First-principles data

the gas-phase protolysis Sn(CH3)3F + HF → Sn(CH3)2F2 + CH4 / CCSD(T)//ωB97X-D3(BJ) / reaction enthalpy at 298 K -83.1 kJ/mol
solid La(C17H29)2(BH4) (C17H29 has SMILES CC(C)(C)c1cc(C(C)(C)C)[c-](C(C)(C)C)c1), molecular crystal, space group C2/c, 2 formula units per primitive cell, hypothetical packing copied from the Dy analogue / rev-vdW-DF2 / mean La-C bond length 2.833 Å / mean La-B bond length 2.848 Å / shortest intermolecular B-H contact 2.69 Å / shortest intermolecular H-H contact 2.07 Å / shortest intermolecular C-B contact 3.70 Å
the reaction Cu(P(CH3)3)(acac)* → Cu(P(CH3)3)* + acac* on Al-terminated θ-CuAl2(001) precovered with 2.7 CH3CH(CH2)CH3 per nm², 1.83 nm² cell, acac: acetylacetonate / harmonic transition-state theory on RPBE//rev-vdW-DF2 (remark: the surface itself rearranges; a bond is so stretched that an adsorbate may be little more than its pieces; the layer rearranges into a higher form than its reference, and a lower one may exist; an adsorbed state may be short-lived; it may split as it lands; the search may have missed a lower arrangement of the layer; no saddle, as the path falls straight to the products; may be too fast, as any rise to the separated fragments isn't counted) / log10 of the forward rate constant in s⁻¹ (200 °C) 12.9 / log10 of the forward rate constant in s⁻¹ (300 °C) 12.8 / log10 of the forward rate constant in s⁻¹ (400 °C) 12.8
amorphous 5:1:6 indium-gallium-zinc oxide, In atom (bonded to 6 O; 3.80 Å from the defect) at an O vacancy with one H 3.3 Å away (charge -1; as H on metal; the missing O was bonded to 2 In and 2 Zn; the metals nearest to the vacant site are In at 1.6 Å, Zn at 1.8 Å, Zn at 2.0 Å, Zn at 2.3 Å and Zn at 3.6 Å) / r²SCAN (remark: not checked against measurements; a learned potential made the glass; it may ionize in a larger cell; metals trap two of the electrons, and in HSE06 such forms are almost never as stable as charge +1; without the cell's charged background, about 0.2 eV higher per unit of positive charge; with the core hole its sign may differ) / initial-state In 1s binding-energy shift (relative to its element's mean in the defect-free film) -0.08 eV / initial-state In 1s binding-energy shift (relative to the same atom without the defect) -0.01 eV
(V_N + 2H) defect near the interface of Si3N4 with the Si(001) substrate, a-Si3N4 side of interface 1, d = 3.7 Å / HSE06 (remark: one site in one model; the passivant doesn't stay bonded at the defect; not checked against measurements) / passivation reaction energy (negative if exothermic) exchanging atoms with H2 molecules (Fermi level at mid-gap of Si) -0.70 eV
cubic GaAs, As_i center, spin state with total moment 0 μB for defect charge +1 and 1 μB for defect charge 0, metastable form of the defect at charge 0 / HSE06 (remark: one vibration describes it poorly; from an extrapolated curve; such values missed their lab check) / Huang Rhys factor (charge 0, from the geometry of charge +1) 43
Ti3SiC2 (P63/mmc), Ag diffusing by the vacancy mechanism, substituting for Si, as a complex with a vacant Si site / RPBE on r2SCAN geometries (remark: not checked against measurements; activation energies built on it missed their lab check) / migration barrier (within the (001) plane) 0.70 eV / top of the highest hop in which the guest moves (above the lowest guest-vacancy pair) 0.44 eV
WN (Pm-3m), S interstitial migration, in its equilibrium configuration S kicks out a host N and occupies its site, at the rate-limiting transition state for 3D diffusion, S coordinated by 5 N and 4 W, host N displaced off-lattice / r²SCAN / vibrational energy ħω of S in the fixed host (lowest of three modes) 34 meV / vibrational energy ħω of S in the fixed host (middle of three modes) 45 meV / vibrational energy ħω of S in the fixed host (highest of three modes) 47 meV
γ-InSe (R3m) with P on 6.25% of the Se sites (1.1×10²¹ cm⁻³), bulk layered crystal, periodic array of neutral dopants, site beside 3 In (in its layer's lower half, along z), at the undoped r2SCAN+rVV10 lattice, site symmetry 3m, no spin-orbit coupling / r2SCAN on r2SCAN+rVV10 geometries (remark: not checked against measurements; another form is close in energy, and other methods may prefer it) / Fermi level below the valence band edge 0.340 eV / Fermi level below the conduction band edge 1.032 eV
wurtzite AlN, V_N–Zr_Al, charge +1, spin 1/2, about Cs symmetry, nucleus: Al with 4 N at 1.88 to 1.96 Å, 4.75 Å from the atom with the most spin / r2SCAN on HSE06 geometries / quadrupole coupling eQVzz/h of ²⁷Al 6.30 MHz / net spin on the atom (in its Voronoi cell) 0.006 electrons
Pt (Fm-3m), suspended (111)-oriented film, 0.68 nm in thickness,, 3 atomic planes, ordered array of 7.5 F adatoms per nm² on the upper surface, at 300 K, current flow in the [10-1] direction / RPBE on rescaled PBEsol geometries (remark: not checked against measurements) / ballistic conductance per width 12.9 G₀/nm / ballistic conductance per cross-sectional area 1.45 ×10¹⁵ S/m² / ratio to the bulk's ballistic conductance per area 0.720 / ratio to the bulk's conductivity (at the same constant relaxation time) 0.586 / ratio to the clean film's ballistic conductance (along the same crystal direction) 0.800
MoSi2 (I4/mmm), Re_Mo center / optB86b-vdW on r2SCAN geometries (remark: not checked against measurements; may not be converged with the cell's size) / solution energy (against bulk Re and bulk Mo) 0.36 eV
N/Al(110) (single adatom) / transition-state theory on PBEsol with r2SCAN+rVV10's prefactor (remark: the same calculation in r2SCAN+rVV10 missed its lab check on barriers) / rate per path of hopping in the easiest direction (25 °C) 68 s⁻¹ / rate per path of hopping in the easiest direction (100 °C) 12000 s⁻¹ / rate per path of hopping in the easiest direction (250 °C) 4.6e+06 s⁻¹ / rate per path of hopping in the easiest direction (400 °C) 1.3e+08 s⁻¹
amorphous 1:3:6 indium-gallium-zinc oxide, O atom (of those within 4 Å) whose 1s level changes most at an O vacancy holding one H (charge -1; with two electrons trapped on metals) / LAK ΔSCF on r2SCAN geometries (remark: not checked against measurements; a learned potential made the glass; without the cell's charged background, about 0.2 eV higher per unit of positive charge; some sites may ionize in a larger cell; some sites aren't minima in HSE06; some sites include a lasting rearrangement of the glass; most sites are probably less stable than at charge +1) / core-level O 1s binding-energy shift (relative to its element's mean in the defect-free film, mean over the 3 sites where it's bonded to 1 In, 1 Ga and 2 Zn) -0.59 eV / core-level O 1s binding-energy shift (relative to its element's mean in the defect-free film, mean over the 5 sites where it's bonded to 4 Zn) -0.63 eV
amorphous Ga-Zn mixed oxide with a molar Ga-to-Zn ratio of 1:5, Zn atom (bonded to 4 O; 3.13 Å from the defect) at interstitial H (charge +1; as a hydroxyl; nearest metals Zn at 2.4 Å, Zn at 2.6 Å, Zn at 3.1 Å, Ga at 3.1 Å and Zn at 3.1 Å) / HSE06 on r2SCAN geometries (remark: such values missed their lab check; a learned potential made the glass) / quadrupole coupling C_Q of ⁶⁷Zn 23.3 MHz
fluorine at the coincidence interface joining Cu(111) to a graphene bilayer, one solute atom per 0.66 nm², matched at 12:13 surface cells, rotated by 16.1°, graphene strained by -1.5% and -1.5% / RPBE+D4 (remark: not checked against measurements; an idealized interface, with no sites tried inside the graphene) / segregation energy from a substitutional site in bulk Cu (negative if bound) (most stable site) -2.08 eV
Mg-doped monoclinic Hf0.5Zr0.5O2 (P21/c) with Mg on 3.12% of cation sites and charge-compensating vacancies on 1.56% of O sites, epitaxially strained to the (001) plane of the polar phase at +1% biaxial strain, in its own lowest-energy orientation, single Zr16Hf15MgO63 SQS / r2SCAN+rVV10 (remark: not checked against measurements) / energy relative to the polar Pca21 film -36.8 meV per formula unit
anatase TiO2 (I41/amd), Fe_Ti center, total magnetic moment 4 μB for q = 0 and 5 μB for q = -1 / HISS (remark: such values missed their lab check) / vertical emission energy if radiative (electron capture at charge 0) 1.90 eV / vertical photoionization energy (electron release from charge -1) 4.37 eV
WCl5_ads + Si(CH3)3_ads → WCl4_ads + SiCl(CH3)3_ads over W(110) / r2SCAN+rVV10//rev-vdW-DF2 (remark: the same calculation in rev-vdW-DF2 missed its lab check; only an estimate, as no saddle converged) / activation barrier from the separately adsorbed reactants 2.83 eV
amorphous Ga-Zn oxide (Ga:Zn = 5:1), O atom (bonded to 1 Ga and 2 Zn; to 2 Ga and 1 Zn without the defect; 3.64 Å from the defect) at interstitial H (charge +1; as a hydroxyl; nearest metals Ga at 2.4 Å, Zn at 2.5 Å, Ga at 3.0 Å, Ga at 3.1 Å and Ga at 3.2 Å) / HSE06 on r2SCAN geometries (remark: such values missed their lab check; a learned potential made the glass) / quadrupole coupling C_Q of ¹⁷O 4.77 MHz
Mn_5/O-TiN(111) (full O layer on the next N sites), minimum-energy configuration found, non-reacted with the surface / PBEsol (remark: the same calculation in r2SCAN+rVV10 missed its lab check; an idealized termination) / binding energy per atom against isolated adatoms (positive if bound) -0.21 eV / energy to detach one atom as an isolated adatom -0.29 eV / binding energy per atom against free atoms (positive if bound) 2.81 eV / energy to split into adsorbed clusters of 3 and 2 atoms 0.01 eV
the reaction MoO2Cl2* → MoO2Cl* + Cl* on Mo(110) precovered with 14.3 Al per nm², 1.12 nm² cell / harmonic transition-state theory on r2SCAN+rVV10//rev-vdW-DF2 (remark: the same calculation in rev-vdW-DF2 missed its lab check on clean surfaces' barriers; it may split as it lands; may be too fast, as any rise to the separated fragments isn't counted) / log10 of the forward rate constant in s⁻¹ (200 °C) 4.8 / log10 of the forward rate constant in s⁻¹ (300 °C) 6.2 / log10 of the forward rate constant in s⁻¹ (400 °C) 7.2
diffusion of the pair of substitutional Mn and a vacancy on Si sites along the (110) twin boundary in MnP-type NiSi / r²SCAN (remark: not checked against measurements) / segregation energy from the same defect in bulk NiSi (negative if bound) -1.31 eV
EtSH adsorbed on bare α-Al2O3(1-102), coverage 0.82 per nm², reacted: split into C2H5S (on Al) and H (on O), 1 S-H bond opened / ωB97M-V//r2SCAN+rVV10 (remark: not checked against measurements; other products may be lower) / reactive adsorption energy from the gas (negative if exothermic) -1.55 eV